DFT results

Task: estimate the r²SCAN result for orthorhombic Sn2Ir6GeB6 (space group Fmmm, #69).
Answer: average distance from Sn to its 8 nearest neighbors 2.788 Å